Simulation summary

tetragonal YUO₄ [P4/mmm, No. 123], (001) in-plane biaxial strain of +0.8% by r2SCAN → largest local magnetic moment (spin contribution) 0.969 μ_B, ΔE vs. the undeformed cell 2.471 meV atom⁻¹, ⟨σ_∥⟩ (tension positive) 3.869 GPa
Pd8Cu3 [C2/m] by SevenNet-0 (machine-learned potential) → Voigt–Reuss–Hill shear modulus 34.21 GPa, Young's modulus (Voigt–Reuss–Hill average) 95.87 GPa, ν_VRH 0.401, v_L (polycrystal) 4.381 km s⁻¹, polycrystalline transverse sound velocity 1.781 km s⁻¹, Debye characteristic temperature from elastic data 245.7 K
C8H8N2O2 [C2/c] by r²SCAN+D3(BJ) → calculated VBM–CBM gap 2.68 eV
rhombohedral VCrO₂ [R3̄m, No. 166] by PBEsol (remark: not the ground state) → ρ 5.548 g/cc, average distance from each atom to its closest neighbor 1.918 angstrom, cell parameter a 2.748 angstrom, unit-cell edge length c 18.52 angstrom, Cr-site bond length averaged over the 2 nearest neighbours 1.896 angstrom
tetragonal PdCuAsO [P4/nmm, No. 129], (001) biaxial strain, ε_∥ = +1.5%, ε_⊥ = 0 by SevenNet-l3i5 (machine-learned potential) → ΔE vs. the undeformed cell 6.161 meV atom⁻¹, ⟨σ_∥⟩ (tension positive) 3.690 GPa
hexagonal Mg₂RuAl [P6₃/mmc, No. 194] by PET-OMAD-S (machine-learned potential) (remark: without LO-TO splitting) → highest-frequency Γ mode without LO–TO splitting 357 cm^-1
trigonal Hf₂TiSiC₄ [P3m1, No. 156], P3m1 ordered phase, 30% dissimilar pairs by PET-OMat-S (machine-learned potential) → Debye characteristic temperature from elastic data 366.9 K
YIn2Ga6 [P6/mmm] by PET-OMat-S (machine-learned potential) → Voigt–Reuss–Hill shear modulus 9.84 GPa, Young's modulus (Voigt–Reuss–Hill average) 27.61 GPa, elastic constant C11 70.63 GPa, elastic constant C12 51.06 GPa, elastic constant C13 34.02 GPa, elastic constant C33 57.34 GPa
tetragonal PuB₆ [P4/mmm, No. 123] by r2SCAN → near-Fermi-level density of states (DOS, window half-width ≈ 0.4 eV) 0.283 states/eV per atom, largest local magnetic moment (spin contribution) 5.097 μ_B
Sn5SSe4 [C2/m], at 3 GPa by r2SCAN → average volume per atom 25.4 Å³/atom
MgMn4Se2Te3 [I-4m2] by MACE-MPA-0 (machine-learned potential) (remark: without LO-TO splitting) → highest-frequency Γ mode without LO–TO splitting 259 cm^-1
monoclinic ZnV₂O₆ [C2, No. 5], uniaxial [100] strain of -3% by PBEsol (remark: doubtful) → unit-cell edge length c 6.764 angstrom
tetragonal CrCu₂ [I4/mmm, No. 139], in the CrAu₂ lattice by r2SCAN → near-Fermi-level density of states (DOS, window half-width ≈ 0.4 eV) 0.393 states/eV per atom, largest local magnetic moment (spin contribution) 3.843 μ_B
cubic PtAg₃ [Pm3̄m, No. 221] by vdW-DF-cx → ν_VRH 0.372, v_L (polycrystal) 3.874 km s⁻¹, polycrystalline transverse sound velocity 1.746 km s⁻¹, Debye characteristic temperature from elastic data 230.6 K
tetragonal ZrAl₂ [I4₁/amd, No. 141] by PBEsol → average volume per atom 17.7 Å³/atom
tetragonal LaPdAl₅ [P4/mmm, No. 123] by PET-OMat-S (machine-learned potential) → average volume per atom 19.8 Å³/atom